Computed values

When an F atom (in F3S; bonded to S; F-S 1.70 Å) of reacted SF4 (split into F3S (on O) and F (on Hf)) on hydroxylated monoclinic HfO2(-111), with 2.3 terminal OH and 2.3 bridging OH per nm² (coverage 0.76 per nm²) is calculated with PBEsol ΔSCF on r2SCAN+rVV10 geometries (remark: its lab check passed, but had no case like this; other products may be lower), the F 1s binding energy (referenced to the vacuum level of the adsorbate-free surface, calibrated to one measured line) is 689.93 eV.